{"compound": "tetragonal MnFeNi2", "space_group": "I-4m2, no. 119", "system": "(100) facet, 5.3 Å film", "method": "PBE", "surface energy per unit area [J m-2]": 2.08}
{"compound": "orthorhombic GaAl2Sb3", "space_group": "Imm2, no. 44", "method": "PBEsol", "unit-cell parameter a [Å]": 4.355, "b [Å]": 13.05, "c-axis length [Å]": 6.143, "theoretical density [g/cm³]": 4.652, "mean distance to the closest neighbouring atom [Å]": 2.656, "minimum distance between any two atoms [Å]": 2.649}
{"compound": "monoclinic Ga4Al2Sb3N3", "space_group": "Pm, no. 6", "method": "PBEsol", "mean Sb–neighbor distance (4 nearest neighbors) [Å]": 2.980}
{"compound": "monoclinic AuAlAsBr", "space_group": "Cc, no. 9", "system": "(010) facet, 13.7 Å film", "method": "r²SCAN+D4", "ionization potential (IP) [eV]": 5.50}
{"compound": "Bi2Sb2Se3Te3", "system": "neutral selenium-site vacancy (site 2 of 3) in a sheet, 20-atom cell", "method": "PBEsol", "remark": "doubtful", "E_vac − E_CBM [eV]": 4.62}
{"compound": "tetragonal MnPtFe6", "space_group": "P4/mmm, no. 123", "system": "neutral iron on the manganese site, 32-atom cell, from the pure elements", "method": "SevenNet-l3i5 (machine-learned potential)", "remark": "doubtful: it relaxed to a cell whose proportions differ from the given one's by over 8%", "defect formation enthalpy ΔH_f [eV]": 0.34}
{"compound": "cubic lanthanum dodecaboride", "space_group": "Fm-3m, no. 225", "system": "(001) facet, 11.4 Å film", "method": "PBE", "mean distance to the closest neighbouring atom [Å]": 1.791, "film thickness (nucleus to nucleus) [Å]": 9.711, "minimum distance between any two atoms [Å]": 1.640}
{"compound": "rhombohedral Zn3SSe2", "space_group": "R3, no. 146", "method": "r2SCAN", "enthalpy of formation [eV atom⁻¹]": -0.88}
{"compound": "tetragonal dibarium titanate", "space_group": "I4/mmm, no. 139", "system": "(001) facet, 6.7 Å film", "method": "rigid-ion Morse (force field)", "surface energy per unit area [J m-2]": 0.63}
{"compound": "trigonal La2Pd2Pt2Ga3Al3", "space_group": "P-3m1, no. 164", "method": "LDA", "D(E) averaged from about 0.4 eV below to about 0.4 eV above E_F [states/eV per atom]": 0.428}
{"compound": "NbSiAs", "system": "film, in (100) orientation,, about 10 Å thick, with Ge for the outermost As", "method": "PBEsol", "D(E) averaged from about 0.2 eV below to about 0.2 eV above E_F [states/eV per atom]": 0.552}
{"compound": "anhydrite (anhydrous calcium sulfate)", "system": "(001) facet, 10.5 Å film", "method": "PBEsol", "E_vac − E_CBM [eV]": 1.61}